Computed values

amorphous SiO2 of low density, reaction Si-O + H2 → Si-H + H-O of one molecule with one Si-O bond, at one 1.61 Å bond picked as typical, with the attacked Si bonded to 4 O, and the leaving O to 2 Si at an angle of 125° to the bond, in the product by r²SCAN+rVV10 (remark: the glass is a bond-switching model) => distance between the attacked Si and the leaving O 3.09 Å, distance from the molecule-derived attacking H to the attacked Si site 1.46 Å, H–H separation between the attacking and transferring atoms of the molecule 4.17 Å, distance between the leaving-group oxygen and the transferring hydrogen 0.96 Å